DFT results

formula  space group  system  theory  remark  result
magnesia (MgO)  -  palladium incorporated on the magnesium sublattice, charge +1, spin 1/2, about D4h symmetry  PBEsol on HSE06 geometries  -  total spin-up minus spin-down population of the Mg atoms 0.02 electrons; total spin-up minus spin-down population of the O atoms 0.43 electrons; total spin-up minus spin-down population of the Pd atoms 0.55 electrons
wurtzite ZnO  P63mc  Mg on Zn's site next to Sn on Zn's site, charge +1, spin 1/2, about Cs symmetry  PBEsol on HSE06 geometries  probably depends on the cell's size  total spin-up minus spin-down population of the Mg atoms 0.01 electrons; total spin-up minus spin-down population of the O atoms 0.61 electrons; total spin-up minus spin-down population of the Sn atoms 0.11 electrons; total spin-up minus spin-down population of the Zn atoms 0.27 electrons